DFT results

Formula	Symmetry	Case	Functional	Result
CaPd6Ag	P4/mmm	(1 1 4) facet	r2SCAN meta-GGA	surface energy 1.23 J/m2
In3Ga2Al4As9	Imm2	-	HSE06 hybrid DFT	calculated band gap 1.54 eV
HfZrAl2C2N2	R-3m	(01-15) surface	r2SCAN meta-GGA	surface energy 1.89 J/m2
La4Te3S3	Pmc21	-	r2SCAN+rVV10	net magnetic moment 0.00 μB/atom